DFT results

formula	symmetry	case	theory	net spin moment of the cell [μB]	largest spin moment on one atom [μB]
α-aluminium oxide	R-3c	P incorporated on the O sublattice, substituted fraction x = 1/24	DFT (r2SCAN)	1	0.314